First-principles data

| Formula | Symmetry | System | Theory | High-frequency dielectric constant used as input to AMSET |
|---|---|---|---|---|
| AgCuZnSiTe4 | I-4 | temperature: 900, bands: hse06, carriers: holes, doping: 19 | perturbation theory (r2SCAN) | 10.0 |